tetragonal SnSi₂(101) slab (I4₁/amd, No. 141), 12.0 Å film, hydrogen-capped; DFT-PBEsol; conduction band minimum below the vacuum level: 3.84 eV
cubic Ca₃NbO₄ (Pm3̄m, No. 221), Na_Ca, 1 in 12; DFT-PBEsol; substitution energy E_sub: 1.52 eV
CoNiSi4 (Pmmn), Cu substituting for Co, 1 in 4; DFT-PBEsol; cell parameter a: 3.794 angstrom; b: 5.370 angstrom; lattice parameter c: 7.585 angstrom; average bond length at the dopant site (8 nearest neighbors): 2.372 angstrom; atomic volume change ΔΩ/Ω_0: 1.812 %
trigonal ordered Cd₀.₅Hg₀.₅S(112̄0) slab (P3m1, No. 156), 6.2 Å film; DFT-PBEsol; conduction band minimum below the vacuum level: 4.27 eV
PbTiO3 (I4/mcm); MACE-MPA-0+D3(BJ) (machine-learned potential); enthalpy of formation: -2.50 eV atom⁻¹; vs measured: PbTiO3 (distorted CaTiO3 type, P4mm): formation enthalpy = -286.5 kcal/mol (298 K)
α-HGaO₂(010) slab, 7.4 Å film; DFT-PBE; ionization potential: 6.64 eV
GeSi2 (C2/m); HSE06@PBE; calculated minimum direct band gap: 0.933 eV
rhombohedral InF₃ (R3̄c, No. 167), Sn_In, 1 in 8; DFT-PBEsol (remark: doubtful: it includes the strain energy of another functional's geometry); substitution energy E_sub: 1.21 eV
monoclinic BiSb₃Se₆ (Cm, No. 8), neutral V_Sb (site 1 of 3), 30-atom cell; PBE+D3(BJ); calculated HOMO-LUMO energy gap ΔE_HL: 0.000 eV
cubic Ir₃Al (Pm3̄m, No. 221), neutral Al_Ir, 32-atom cell; TPSS; density of states within about 0.4 eV of the Fermi energy: 0.912 states/eV per atom
orthorhombic ordered Mg₀.₅Zn₀.₅O(100) slab (Pmn2₁, No. 31), 5.0 Å film; PBE+D3; ionization potential: 5.76 eV
orthorhombic PtNiSi₂ (Pmn2₁, No. 31); rVV10; density of states within about 0.2 eV of the Fermi energy: 0.292 states/eV per atom